DFT results

1. rhombohedral Cs4RbF6 (space group R-3c): r²SCAN on-site magnetic moment m_F 0.16 Bohr magnetons
2. monoclinic strontium calcium orthosilicate (SrCaSiO4) (space group P2_1/m): r2SCAN + SOC magnitude of the valence-band spin splitting 0.00 meV, spin-splitting parameter α of the valence band 0.00 eV Å, spin splitting ΔCB 0.00 meV, conduction-band spin-splitting constant α 0.00 eV Å
3. orthorhombic Pb2MgNpO8 (space group Cmmm): r²SCAN electron occupation of the 6s subshell per lead atom 0.9, Pb 6s-band center vs. VBM (occupied states) -7.29 eV, electron occupation of the 6p subshell per lead atom 0.8, Pb 6p-band center vs. VBM (occupied states) -3.76 eV, electron occupation of the 6d subshell per neptunium atom 1.6, Np 6d-band center vs. VBM (occupied states) -3.64 eV
4. orthorhombic Nb2Si (space group Pnma): r²SCAN zz component of the Si electric-field-gradient tensor in its principal axis system -2.19 ×10²¹ V/m², EFG asymmetry (Si) 0.26
5. monoclinic Na2MnGeO4 (space group Pc): r2SCAN+U Néel temperature 2.5 K, mean-field transition temperature TMF 3.7 K, Curie-Weiss temperature θCW -2.3 K, energy span of the magnon dispersion 0.46 meV, maximum spin-wave velocity 0.23 km s⁻¹, minimum spin-wave velocity 0.10 km s⁻¹
6. monoclinic KBiCl4 (space group C2/c): r2SCAN+rVV10 me* 9.40 m_0
7. tetragonal YCoC (space group P4_2/mmc): r²SCAN compression modulus 136 GPa
8. monoclinic RbGdP4O12 (space group P2_1/c): r²SCAN avg. Bader vol. (Rb) 27.1 Å3, avg. Bader vol. (Gd) 14.0 Å3, avg. Bader vol. (P) 2.9 Å3, avg. Bader vol. (O) 15.8 Å3
9. tetragonal BaCo4Ge6 (space group I-42m): r²SCAN plasma energy ħω_p 2.32 eV, rms Fermi velocity ⟨v_F²⟩^(1/2) 2.91 ×10⁵ m/s, product of resistivity and mean free path 27.9 ×10⁻¹⁶ Ω m², ωp,min 1.40 eV, largest intraband plasma frequency 2.66 eV, product of bulk resistivity and mean free path (ρ0λ) along the optimal axis 21.7 ×10⁻¹⁶ Ω m²
10. trigonal barium ruthenium trioxide (BaRuO3) (space group P3m1): r2SCAN shifted to the HSE06 gap refractive index perpendicular to the c axis at 589 nm 2.07, refractive index n in the crystallographic c direction at λ = 589 nm 0.91
11. orthorhombic CsCuAmSe3 (space group Cmcm): r2SCAN+rVV10 minimum copper–selenium bond distance d_min 2.39 Å, minimum americium–selenium bond distance d_min 2.81 Å, minimum cesium–selenium bond distance d_min 3.58 Å
12. trigonal BaLaCu2Sb2 (space group P-3m1): r2SCAN+rVV10 optical reflectivity R at 450 nm 37 %, optical reflectivity R at 550 nm 45 %, optical reflectivity R at 633 nm 52 %, optical reflectivity R at 650 nm 52 %
13. SrCoGe2 (space group R-3m): r²SCAN magnetic moment per atom 0.2 μ_B/atom
14. monoclinic MgBe2S3 (space group Cc): r2SCAN shifted to the HSE06 gap lowest photon energy with direct absorption coefficient α_dir ≥ 1 μm⁻¹ 5.18 eV, calculated absorption onset energy minus bandgap 1.07 eV, lowest photon energy with direct absorption coefficient α_dir ≥ 10 μm⁻¹ 5.93 eV, α_dir(589 nm) 0.00 per μm, maximum theoretical PV efficiency for a 0.5-micrometer-thick absorber (direct absorption only) 0.0 %
15. tetragonal BaSr2CaSb2O (space group I4mm): r2SCAN+rVV10 me* 0.26 m_0
16. rhombohedral MgIn2TiO6 (space group R3): r²SCAN electron DOS mass mde 0.49 m_0, electron effective density of states (Nc) at 300 K 8.6e+18 cm^-3, energy separation between the two lowest conduction bands 0.39 eV, effective hole mass 4.4 m_0, hole DOS mass mdh 6.4 m_0, valence band effective density of states Nv at 300 K 4.1e+20 cm^-3
17. monoclinic MgPd2F8 (space group C2/m): r²SCAN me*[001] 0.77 m_0
18. Ag4Te2S (space group C2/m): r²SCAN mean Bader charge on silver atoms 0.27 e, mean Bader charge on tellurium atoms -0.14 e, mean Bader charge on sulfur atoms -0.79 e
19. orthorhombic Ti3Fe4P4 (space group Immm): r²SCAN minimum iron–phosphorus bond distance d_min 2.16 Å, minimum titanium–phosphorus bond distance d_min 2.58 Å
20. monoclinic MgTaF6 (space group C2/m): r²SCAN minimum magnesium–fluorine bond distance d_min 1.98 Å, minimum tantalum–fluorine bond distance d_min 1.98 Å
21. hexagonal LuPdZn (space group P-62m): r²SCAN electron occupation of the 5d subshell per lutetium atom 2.3, occupied Lu 5d band center relative to the Fermi level -2.67 eV, electron occupation of the 4f subshell per lutetium atom 14, occupied Lu 4f band center relative to the Fermi level -5.17 eV, electron occupation of the 4d subshell per palladium atom 9.4, occupied Pd 4d band center relative to the Fermi level -3.68 eV
22. monoclinic C10H5Ag2N3O4 (space group Cc): r2SCAN+rVV10 electron occupation of the 2p subshell per nitrogen atom 3.5, N 2p-band center vs. VBM (occupied states) -5.00 eV, electron occupation of the 1s subshell per hydrogen atom 0.6, H 1s-band center vs. VBM (occupied states) -6.89 eV
23. trigonal Hf6N (space group P-31m): r²SCAN G-modulus 78.6 GPa, Young modulus 197 GPa, Poisson ratio 0.25, density 13.1 g/cc, inverse volume compressibility 133 GPa, elastic anisotropy (universal index) 0.03
24. Zr2V3W (space group R-3m): r²SCAN avg. Bader vol. (Zr) 15.8 Å3, avg. Bader vol. (V) 15.3 Å3, avg. Bader vol. (W) 25.1 Å3
25. hexagonal LaNpCl6 (space group P-6): r2SCAN+U magnitude of the Np spin magnetic moment with spin-orbit coupling 3.66 Bohr magnetons, total spin moment M_spin with spin–orbit coupling (SOC) 3.88 μB per formula unit
26. tetragonal Ru2IrGa4 (space group I4/mmm): r²SCAN unscreened Drude plasma energy 4.50 eV, minimum unscreened plasma energy over polarizations 3.90 eV, lowest bulk plasmon energy 20.24 eV, fraction of incident sunlight absorbed by an opaque specimen 43 %, visible light transmission (VLT) through a 10 nm film 17 %, spectral width of the hyperbolic regime 0.00 eV
27. rhombohedral Rh3S8 (space group R-3): r²SCAN density of states at the Fermi level 0.41 per eV per atom
28. LiAlMo2O8 (space group P-1): r²SCAN hole effective mass at 15° from the normal to the ab plane 8.3 m_0, effective hole mass 24° away from the [11−1] direction 12 m_0, hole mass mh at 15° off the b-axis 22 m_0
29. tetragonal Sc4ZrGa5 (space group P4/mmm): r²SCAN largest on-site spin moment (sphere-integrated) 0.27 Bohr magnetons
30. Ba2LaGeSe5 (space group Cmc21): r2SCAN+rVV10 G-modulus 19.8 GPa, Young modulus 50.6 GPa, Poisson ratio 0.28, density 5.30 g/cc, inverse volume compressibility 35.6 GPa, elastic anisotropy (universal index) 0.97
31. hexagonal Ag3In5 (space group P6_3/mcm): r²SCAN lightness in the CIE L*a*b* color space 94, a* value 0.00, CIELAB b* 0.00, CIELAB chroma 0.00
32. orthorhombic LaFe2PN (space group Cmcm): r²SCAN formation enthalpy -0.9 eV/atom